Simulation summary

Measurements on unstrained C (diamond, Fd-3m) find a smallest direct gap of 7.3 eV (298 K). Calculations on diamond (carbon) ((001) plane strained biaxially by -1.5%) with r²SCAN+D3(BJ)-ATM yield a calculated E_g (direct) of 5.801 eV.

With DFT-PBE, we obtain for a free-standing 2D crystal of Bi2ZrHfBr2 (biaxially strained in plane by +1%) a vacuum work function of 4.25 eV.

With DFT-PBE, we obtain for NiCo3Fe4 (I4/mmm) (under biaxial strain of +2.4% in the (100) plane, other dimensions fixed) a mean distance to the closest neighbouring atom of 2.481 angstrom, a minimum distance from Co to its nearest neighbors of 2.475 angstrom and a d_max from Co to its first coordination shell of 2.532 angstrom.

With PET-MAD-S 1.6+D3(BJ) (machine-learned potential), we obtain for ordered WSe1.25Te0.75 (P3m1) a mean atomic volume of 22.4 Å³ per atom.